Simulation summary

| compound | system | method | result |
|---|---|---|---|
| β-gallium oxide | zinc-nitrogen pair (ZnGa–NO), charge +3, spin 1/2, on the Ga site with 4 O at a mean 1.84 Å and the O site with 3 Ga at a mean 1.91 Å, about Cs symmetry, nucleus: Ga with 4 O at 1.78 to 1.97 Å, 2.64 Å from the atom with the most spin, mean of 2 alike | HSE06 hybrid DFT | ⁶⁹Ga quadrupole coupling constant 45.9 MHz; asymmetry parameter η 0.36; Voronoi spin population of the atom 0.011 electrons; spin-up minus spin-down s occupation in the atom's PAW sphere 0.004 electrons; local p-channel spin population (PAW-sphere projection) 0.007 electrons; d-orbital spin population in the atom's PAW sphere 0.004 electrons |
| GaN (gallium nitride) | nitrogen-germanium pair (N_i–Ge_Ga), charge +1, spin 1/2, about C1 symmetry, nucleus: Ga with 4 N at 1.93 to 1.95 Å, 4.54 Å from the atom with the most spin | PBEsol on HSE06 geometries | ⁶⁹Ga quadrupole coupling constant -4.92 MHz; Voronoi spin population of the atom 0.005 electrons |